| Formula | Space group | System | Method | Remark | Result |
|---|---|---|---|---|---|
| CoNi3Ga4Ge4 | I-42m | - | GGA-PBEsol | - | volume 14.2 Å³/atom |
| Pd3Ag | #139 | - | r2SCAN meta-GGA | - | lattice constant a 3.919 Å; lattice constant c 8.051 Å; density 11.47 g/cm³; mean distance to the nearest neighbour 2.771 Å |
| Ag2CuAl | #44 | with the lattice vectors of Ag2CuIn | WC | - | density of states within about 0.2 eV of the Fermi level 0.311 states/eV per atom; mean Fermi velocity 11.34 10⁵ m/s |
| MgZr3 | P-6m2 | - | PET-OMat-S (machine-learned potential) | - | elastic constant C44 25.08 GPa; Poisson's ratio (Hill average) 0.320; longitudinal speed of sound in a polycrystal 4.513 km/s; transverse speed of sound in a polycrystal 2.320 km/s; elastic Debye temperature 270.6 K |
| Ta3Rh5 | #65 | (001)-plane biaxial strain: -1.6% | LAK | - | density of states within about 0.2 eV of the Fermi level 0.664 states/eV per atom |
| NaGaS2 | #122 | - | r2SCAN meta-GGA | without LO-TO splitting | highest zone-center phonon frequency 375 cm-1 |
| GaAl5N5P | #146 | - | GGA-PBEsol | - | computed smallest direct gap 2.118 eV |
| MgBe2S3 | #9 | - | optB86b-vdW | - | formation energy -1.30 eV/atom |
| Ta2AgCu5 | P4/mmm | - | HSE06 hybrid DFT | - | density of states within about 0.2 eV of the Fermi level 0.264 states/eV per atom |
| Ni2Bi | #227 | - | GGA-PBEsol | without LO-TO splitting | highest zone-center phonon frequency 264 cm-1 |
| Y4Au3Li | #123 | - | r2SCAN+SOC | - | density of states within about 0.2 eV of the Fermi level 0.555 states/eV per atom |
| Pb3ZnSe2Te2 | #160 | - | OFR2 | - | volume 28.6 Å³/atom |
| ZrPd3Si2 | #191 | - | AM05 | - | volume 15.6 Å³/atom |
| ordered Zn0.75Cd0.25Sn2 | #221 | - | DFT-LDA | doubtful: differences from other cells or methods may come from unequal k-meshes, smearings or other settings; without LO-TO splitting | highest zone-center phonon frequency 147 cm-1 |
| HfTaSi2C4 | #156 | - | SevenNet-0 (machine-learned potential) | - | shear modulus (Hill average) 66.94 GPa; Young's modulus (Hill average) 182.2 GPa; elastic constant C11 321.3 GPa; elastic constant C12 157.7 GPa; elastic constant C13 156.8 GPa; elastic constant C33 381.9 GPa |
| Zr2BiSb | R3m | - | DFT-LDA | - | density of states within about 0.2 eV of the Fermi level 0.325 states/eV per atom; mean Fermi velocity 2.970 10⁵ m/s |
| PtPdSn | C2/m | - | GGA-PBEsol | - | formation energy -0.45 eV/atom |
| In5AlP4As2 | #156 | (0001)-plane biaxial strain: +0.8% | HSE06 hybrid DFT | - | lowest optical phonon at the zone centre (negative if imaginary) 34.22 cm⁻¹ |
| AlBN2 | #26 | - | HSE06 hybrid DFT | - | computed band gap 5.51 eV |
| Mn2CoGe | #216 | uniaxially strained by +0.75% along [001] | CHGNet 0.3.0 (machine-learned potential) | - | lowest optical phonon at the zone centre (negative if imaginary) -36.61 cm⁻¹ |
| CaPd2Sn | C2/m | - | HISS | - | computed band gap 0.00 eV |
| ordered Mg0.5Zn0.5SnP1.5Sb0.5 | #1 | - | SevenNet-0 (machine-learned potential) | - | shear modulus (Hill average) 17.59 GPa; Young's modulus (Hill average) 47.46 GPa; highest zone-centre vibration of the computed cell 328.7 cm⁻¹; energy of mixing from Zn2Sn2P3Sb and Mg2Sn2P3Sb in the C2 structure 2.595 meV/atom; Poisson's ratio (Hill average) 0.349; longitudinal speed of sound in a polycrystal 4.215 km/s |
| CaBiAlO4 | #12 | - | r2SCAN-L | doubtful | hole mass (harmonic mean over directions) 3.983 m_e |
| Hg2ZnSeTe2 | Imm2 | -1.2% uniaxial strain along [100] | GGA-PBEsol | - | volume 30.1 Å³/atom |